Computed values

1. (110) face of bare molybdenum, ordered monolayer of the carboxylic acid C3H6O2 (R-COOH → RCOO* + ½ H2, R = ethyl), molecular coverage 4.77 nm⁻², 1 per periodic cell: BEEF-vdW on rev-vdW-DF2 geometries (remark: not checked against measurements) work function of the uncoated surface 4.79 eV
2. bare Ag(111), ordered monolayer of the phosphonic acid C18H39O3P (R-PO(OH)2 → RPO3H* + ½ H2, R = octadecyl), 3.47 molecules per nm², 1 per cell: optB88-vdW on rev-vdW-DF2 geometries (remark: not checked against measurements; noisy by about 0.05 eV) work function of the uncoated surface 4.81 eV
3. (111) face of bare copper, ordered monolayer of the sulfonic acid C12H26O3S (R-SO3H → RSO3* + ½ H2, R = dodecyl), molecular coverage 4.55 nm⁻², 1 per periodic cell: optB88-vdW on rev-vdW-DF2 geometries (remark: not checked against measurements; noisy by about 0.05 eV) work function of the uncoated surface 5.09 eV
4. (111) face of bare rhodium, ordered monolayer of the thiol C4H10S (R-SH → RS* + ½ H2, R = butyl), molecular coverage 5.36 nm⁻², 1 per periodic cell: optB88-vdW on rev-vdW-DF2 geometries (remark: not checked against measurements; noisy by about 0.05 eV) work function of the uncoated surface 5.46 eV
5. (111) face of bare gold, ordered monolayer of the thiol C2H6S (R-SH → RS* + ½ H2, R = ethyl), molecular coverage 5.49 nm⁻², 2 per periodic cell: BEEF-vdW on rev-vdW-DF2 geometries (remark: not checked against measurements; without the herringbone reconstruction) work function of the uncoated surface 5.37 eV
6. (110) face of bare tantalum, ordered monolayer of the carboxylic acid C13H26O2 (R-COOH → RCOO* + ½ H2, R = dodecyl), molecular coverage 3.72 nm⁻², 2 per periodic cell: BEEF-vdW on rev-vdW-DF2 geometries (remark: not checked against measurements) work function of the uncoated surface 5.01 eV
7. clean (100) facet of TiN, ordered monolayer of the thiol C18H38S (R-SH → RS* + ½ H2, R = octadecyl), molecular coverage 4.48 nm⁻², 2 per periodic cell: optB88-vdW on rev-vdW-DF2 geometries (remark: not checked against measurements; noisy by about 0.05 eV) work function of the uncoated surface 3.19 eV
8. (0001) face of bare cobalt, ordered monolayer of the amine C6H7N (R-NH2 → RNH2*, R = phenyl), molecular coverage 4.76 nm⁻², 2 per periodic cell: optB88-vdW on rev-vdW-DF2 geometries (remark: not checked against measurements; noisy by about 0.05 eV) work function of the uncoated surface 5.23 eV
9. (110) face of bare tungsten, ordered monolayer of the carboxylic acid C9H18O2 (R-COOH → RCOO* + ½ H2, R = octyl), molecular coverage 4.72 nm⁻², 1 per periodic cell: optB88-vdW on rev-vdW-DF2 geometries (remark: not checked against measurements; noisy by about 0.05 eV) work function of the uncoated surface 5.07 eV
10. (0001) face of bare ruthenium, ordered monolayer of the alkyne C14H26 (R-C≡CH → RCC* + ½ H2, R = dodecyl), molecular coverage 5.29 nm⁻², 1 per periodic cell: optB88-vdW on rev-vdW-DF2 geometries (remark: not checked against measurements; noisy by about 0.05 eV) work function of the uncoated surface 5.31 eV
11. (111) face of bare nickel, ordered monolayer of the thiol C2H6S (R-SH → RS* + ½ H2, R = ethyl), molecular coverage 5.5 nm⁻², 2 per periodic cell: optB88-vdW on rev-vdW-DF2 geometries (remark: not checked against measurements; noisy by about 0.05 eV) work function of the uncoated surface 5.38 eV
12. (111) face of bare iridium, ordered monolayer of the thiol C8H18S (R-SH → RS* + ½ H2, R = octyl), molecular coverage 5.24 nm⁻², 1 per periodic cell: rev-vdW-DF2 (remark: not checked against measurements) work function of the uncoated surface 5.79 eV